Simulation summary

crystal & symmetry & theory & remark & formation energy [eV/atom] & experimental value \\
\hline
O$_{8}$PbZn$_{7}$ & P3m1, No. 156 & r²SCAN & - & -1.5 & - \\
AlAu$_{2}$GaSr & I$\bar{4}$m2, No. 119 & BLYP & doubtful: it includes the strain energy of another functional's geometry & -0.7 & - \\
GaIr$_{4}$La$_{2}$Pb$_{3}$ & P$\bar{4}$m2, No. 115 & r²SCAN & - & -0.4 & - \\
PdS$_{6}$Ti$_{2}$ & P$\bar{1}$, No. 2 & SevenNet-0+D3(BJ) (machine-learned potential) & - & -1.0 & - \\
In$_{7}$N$_{4}$PSb$_{2}$ & R3m, No. 160 & LDA & doubtful: it includes the strain energy of another functional's geometry & 0.0 & - \\
CuCoCl3Br & P1 & PET-OMat-S (machine-learned potential) & - & -0.7 & - \\
Mg4Au3In & P4/mmm & GGA-PBEsol & - & -0.5 & - \\
ZnWO4 & I41/a & GGA-PBEsol & - & -1.9 & ZnWO4 (monoclinic, P2/c): formation enthalpy -1273.8 kJ/mol, or -2.2003 eV/atom (298 K) \\
CrPdS$_{4}$ & P2/m, No. 10 & rev-vdW-DF2 & - & -0.5 & - \\
Br$_{2}$Cl$_{4}$HfNa$_{2}$ & C2/m, No. 12 & PET-OMat-S (machine-learned potential) & - & -1.9 & - \\
AsCI & Pmmn, No. 59 & r2SCAN+D3(BJ) & - & 1.0 & - \\
Al$_{3}$CoHf$_{3}$NiPd & P$\bar{6}$, No. 174 & LDA & doubtful: it includes the strain energy of another functional's geometry & -0.7 & - \\